Computed values

Formula & System & Functional & Remark & Result \\
\hline
α-quartz SiO2(10-10) with 7.6 vicinal silanols per nm² & etch step (*O)3SiF + H2O(g) → (*O)2SiF(OH) + *OH (H2O breaking the Si-O back bond), 1.31 nm² cell & HSE06-D3(BJ)//r2SCAN+rVV10 with a ωB97M-V cluster correction & r2SCAN+rVV10 missed its lab check on barriers & activation energy from the adsorbed state 1.71 eV; TS energy relative to isolated reactants 0.95 eV; reverse barrier 1.16 eV \\
otherwise H-covered Ge(001)-2×1, strained by −1.5% in its plane & reaction Cl* + H* → HCl(g) (recombinative desorption) at neighbouring atoms of two dimers in one row (Ge-Cl and Ge-H), 2.48 nm² cell & RPBE//r2SCAN+rVV10 & r2SCAN+rVV10 missed its lab check on barriers; no saddle was found & forward reaction barrier, E_a,fwd 1.64 eV; overall reaction barrier, maximum energy rise from any state to a subsequent state, including product desorption 1.91 eV \\